NaLiS (space group P4₂/mmc) by PBEsol -> C33 65.58 GPa, C44 7.35 GPa, ν_VRH 0.321, longitudinal wave speed cL in a polycrystal 5.554 km s⁻¹, speed of sound (shear waves, polycrystal) 2.851 km s⁻¹, ΘD (elastic) 352.7 K
HfZnNiAl (space group P6₃mc) by PBEsol -> C33 260.6 GPa, C44 76.16 GPa, ν_VRH 0.274, longitudinal wave speed cL in a polycrystal 5.171 km s⁻¹, speed of sound (shear waves, polycrystal) 2.885 km s⁻¹, ΘD (elastic) 388.3 K